Computed values

TlAgGeF6 in P312, No. 149 was studied in HSE12, where its calculated largest gap near E_F equals 5.747 eV and its calculated E_gap (HOMO-LUMO) equals 5.747 eV.

Zn3CdBe4Te8 in P3m1, No. 156 was studied in r²SCAN+D3(BJ)-ATM, where its calculated largest gap near E_F equals 1.705 eV and its calculated E_gap (HOMO-LUMO) equals 1.705 eV.

AlGa2InS6 in C2/c, No. 15 was studied in SG4, where its calculated largest gap near E_F equals 1.202 eV and its calculated E_gap (HOMO-LUMO) equals 1.202 eV.

Within HSE06, SnZnSb2 in I-42d, No. 122 is found to have a calculated largest gap near E_F of 0.580 eV and a calculated E_gap (HOMO-LUMO) of 0.580 eV. When SnZnSb2 (I-42d) is measured, the band gap is 0.4 eV (chalcopyrite, 298 K).

As substituting for Se (site 3 of 3) in Cd5ZnS3Se3 in R3 (1 in 12) was studied in r²SCAN, where its calculated largest gap near E_F equals 0.860 eV and its calculated E_gap (HOMO-LUMO) equals 0.000 eV.

Within DD-r²SCANH, a neutral Cd vacancy in CdZn3Se2Te2 in Pmm2 (32-atom cell) is found to have a calculated largest gap near E_F of 1.095 eV.

The point defect Zn_Cr in CrCaNaH6 in F-43m, No. 216 (1 out of 4) was studied in optB86b-vdW, where its calculated largest gap near E_F equals 0.901 eV and its calculated E_gap (HOMO-LUMO) equals 0.000 eV.

Within HSE06, the point defect Cl_S in Ag3FrS2 in P-3m1, No. 164 (1 out of 12) is found to have a calculated largest gap near E_F of 1.122 eV, a calculated E_gap (HOMO-LUMO) of 0.954 eV, a net magnetic moment of the simulation cell (spin only) of 1 μ_B and a maximum atom-resolved spin moment of 0.143 μ_B.